Compound	Functional	Shortest nearest-neighbor distance across the interface [Å]	Potential step due to the interface dipole [eV]
Cmcm YGe(001) on P4/nmm CaHBr(001)	r2SCAN+rVV10	3.20	0.45
chrome carbide (001) [Pnma] grown on HZO (101) [P-1] [baddeleyite (-101)]	r2SCAN+rVV10	1.86	1.45
bismuth (0001) [R-3m] grown on tin telluride (111) [Fm-3m]	r2SCAN+rVV10	3.30	-0.06
TiAlN2 (001) [P4/mmm] [rock salt (100)] grown on barium titanate (100) [P4mm]	r2SCAN+rVV10	1.97	-2.79
Fm-3m ZrB12(110) on Ima2 Ca2Al2O5(010)	r2SCAN+rVV10	1.43	1.80
Ir3Si (101) [I4/mcm] grown on tristrontium silicate (110) [P4/ncc]	r2SCAN+rVV10	1.67	2.49
niobium (110) [Im-3m] grown on InGa3N4 (010) [Cm] [wurtzite (11-20)]	r2SCAN+rVV10	2.01	0.69
I4/mcm CuAl2(110) on F-43m GaSb(110)	r2SCAN+rVV10	2.62	0.28
Ru2B3 (10-10) [P63/mmc] grown on hafnium silicate (100) [I41/amd]	r2SCAN+rVV10	1.45	0.64
Cu6Sn5 (100) [C2/c] grown on magnesium ditelluride (110) [Pa-3]	r2SCAN+rVV10	2.56	0.07
Pm-3m LaPb3(100) on P42/mnm Bi2MgO6(100)	r2SCAN+rVV10	2.19	-3.38
carbon (0001) [P63/mmc] grown on La2Pd2O5 (100) [P42/m]	r2SCAN+rVV10	2.74	-0.16